Simulation summary

Within HSE, an O vacancy near the interface of amorphous HfO2 on amorphous InGa3Zn2O8 (4.1 Å into the amorphous InGa3Zn2O8 from interface 1, at a site bonded to 1 Ga + 2 In) (remark: one site in one model; shallow levels aren't counted; a nearby site is lower; a lower structure may be missing) is found to have an equilibrium charge state over the entire bandgap of amorphous InGa$_3$Zn$_2$O$_8$ of 2 e.